[LAK] Nb5C2N3 [P-6m2]: formation enthalpy = -0.88 eV/atom
[r2SCAN+D3(BJ)-ATM] Y3LuSb2Te2 [Cm]: formation enthalpy = -1.49 eV/atom
[SevenNet-l3i5 (machine-learned potential)] RbKTl2Cu4Te4 [C2/m]: formation enthalpy = -0.41 eV/atom
[SevenNet-0 (machine-learned potential)] Sr2MgAl [P4mm]: formation enthalpy = -0.04 eV/atom
[r2SCAN+D4+SOC] Cd4Cu4S7Se [P3m1]: formation enthalpy = -0.47 eV/atom
[DFT-PBEsol] NaPbCl3 [Pm]: formation enthalpy = -1.42 eV/atom
[RPA@r2SCAN] RuSi [Immm] (remark: doubtful: it includes the strain energy of another functional's geometry): formation enthalpy = -0.53 eV/atom; vs experiment: RuSi (phase not stated): formation enthalpy -84.5 kJ/mol (298 K)
[vdW-DF2] PbAg2Se2 [P-3m1]: formation enthalpy = -0.29 eV/atom